DFT results

Task: estimate the HSE06 (partly with r2SCAN force constants) + T-matrix and Boltzmann transport result for cobalt incorporated on the boron sublattice in c-BN (neutral defect with 2 unpaired electrons, concentration 1 × 10²⁰ cm⁻³) (remark: the same calculation in r2SCAN missed its lab check; leaves out scattering by the defect's spin or reorientation; rough, as its electronic state depends on the k-points; the force constants are rough).
Answer: mode-averaged phonon-defect scattering rate at ν = 3 THz 2.6 ns⁻¹, mode-averaged phonon-defect scattering rate at ν = 4 THz 15 ns⁻¹, mode-averaged phonon-defect scattering rate at ν = 6 THz 640 ns⁻¹, mode-averaged phonon-defect scattering rate at ν = 8 THz 230 ns⁻¹, mode-averaged phonon-defect scattering rate at ν = 12 THz 180 ns⁻¹ and mode-averaged phonon-defect scattering rate at ν = 16 THz 150 ns⁻¹

Q: What does rev-vdW-DF2//r2SCAN+rVV10 give for O2/Ge(110):H, with each top-layer Ge bonded to a single H (intact molecule, surface coverage 0.74 nm^-2) (remark: not checked against measurements; at best metastable, as a reacted form is lower in r2SCAN+rVV10)?
A: The energy of adsorption, negative when adsorption is favorable is -0.09 eV.

Q: What does RPBE give for Cu diffusion along the coincidence interface of Ru(0001) with Ti(0001) (commensurate 16:13 supercell, rotated 13.9°, with Ti strained 2.2%/2.2%) (remark: the same calculation in r2SCAN missed its lab check; an idealized interface; metastable, as the host can rebuild around the defect)?
A: The E_m(Cu_i) along [2-1-10], interstitial or interstitialcy is 1.46 eV and the E_m(Cu_i) along [01-10], interstitial or interstitialcy is 1.46 eV.

Q: What does LAK ΔSCF on r2SCAN geometries give for a Zn atom (neighbours O at 1.91, 1.97, 2.02 and 2.16 Å; nearest metal Zn at 2.77 Å) in amorphous Ga-Zn mixed oxide with a molar Ga-to-Zn ratio of 1:5 (sample 3, generated by quenching, no defect introduced) (remark: not checked against measurements; a learned potential made the glass)?
A: The Zn 2p BE shift vs. mean Zn BE of the defect-free film is -0.29 eV.

Task: estimate the HSE06 on r2SCAN geometries result for a Ga atom (neighbours O at 1.83, 1.85, 1.85 and 1.88 Å; nearest metal Ga at 2.82 Å; 5.21 Å from the defect) at an O vacancy holding one H (charge 0; as H on metal; the missing O was bonded to 3 Ga; nearest metals Ga at 1.8 Å, Ga at 2.3 Å, Ga at 2.8 Å, Ga at 3.1 Å and Ga at 3.6 Å) in Ga2O3 (amorphous) (remark: a learned potential made the glass; this form is never the stable one in HSE06).
Answer: atomic s spin population ρ_s in the PAW sphere 0.002 electrons, atomic p spin population (PAW sphere) 0.001 electrons and atomic d spin population ρ_d within the PAW radius 0.003 electrons

Task: estimate the DD-r2SCAN result for Ag on Si's site in zinc-blende SiGe in F-43m (an ordered alloy, net spin 1 μB at charge 0 and 2 μB at charge -1) (remark: the spin is unsure; such values missed their lab check).
Answer: vertical photoluminescence energy for electron capture at charge 0 0.53 eV, vertical defect-to-conduction-band transition energy, initial charge -1 0.68 eV, vertical emission energy for radiative hole capture at charge state -1 0.41 eV and vertical absorption energy for exciting a valence band electron to the defect at charge 0 0.57 eV

Task: estimate the optB88-vdW//rev-vdW-DF2 result for CH3CHCH2 adsorbed on Pt(111) (remark: the same calculation in rev-vdW-DF2 missed its lab check).
Answer: E_ad (negative = bound) -1.48 eV and formation energy ΔE_f with respect to gaseous CH4 and H2 1.32 eV

Task: estimate the rev-vdW-DF2 result for an ordered monolayer of the amine C4H11N (R-NH2 → RNH2*, R = butyl) on bare Pd(111) (5.09 molecules per nm², 1 per cell) (remark: this kind of calculation missed its lab check; r2SCAN+rVV10's magnetism here may be an artefact; such tilts were far too large).
Answer: cant angle of the chains from the surface normal 31 deg

Task: estimate the rev-vdW-DF2 result for the reaction cyclo[C(CH3)(SiCl2)CHCHCHCH]* → (MeCp)* + SiCl2* on Sc/Si-terminated ScSi(010) (axes c < a < b) (remark: not checked against measurements).
Answer: reaction energy E_rxn, non-interacting separate adsorbates -1.64 eV

Q: What does HSE06 on r2SCAN geometries give for an interstitial Ni solute atom in amorphous Si:H with c_H = 10 at.% (charge state 0, averaged over cells) (remark: not checked against measurements; a learned potential made the glass; a saddle is unconfirmed)?
A: The E_m for migration 10 Å away from the lowest-energy site is 1.16 eV.

Task: estimate the r2SCAN on r2SCAN+rVV10 geometries result for a Pca2_1 ZrO2 (001) slab in vacuum (6 cation layers) (polar axis [001], adsorbates: Cl⁻ (positive face) and H⁺ (negative face), 1 each per 27 Å²) (remark: not checked against measurements; rough, as the bare film leaves this phase).
Answer: energy of reaction of the pristine film with HCl, per charge pair formed on its faces (negative if exothermic) -1.015 eV

Q: What does DFT (PBEsol) give for (Ca, Ti)-codoped w-AlN with Ca on 16.7% and Ti on 16.7% of cation sites ((0001) thin film, in-plane biaxial strain +3%, one Al32Ca8Ti8N48 quasirandom supercell, homogeneous ferroelectric switching along the path through the planar h-BN-like configuration) (remark: the same calculation in r2SCAN+rVV10 missed its lab check; real films switch at far lower fields)?
A: The E_c,int from the path's maximum slope, forward direction is 14.6 MV/cm and the intrinsic E_c from the steepest slope of the path (backward) is 13.3 MV/cm.